Computed values

Formula  Theory  Remark  Transition-state energy relative to the adsorbed reactant [eV]
reaction cyclo[C(C)CCC(CC)CHCH]* → cyclo[C(C)CCC(C)CHCH]* + C* on Ru(10-15)  r2SCAN+rVV10//rev-vdW-DF2  the same calculation in rev-vdW-DF2 missed its lab check  1.73
the reaction Si(CH3)2(OH)* → Si(CH3)2* + OH* on Mo(110)  optB88-vdW//rev-vdW-DF2  the same calculation in rev-vdW-DF2 missed its lab check  0.50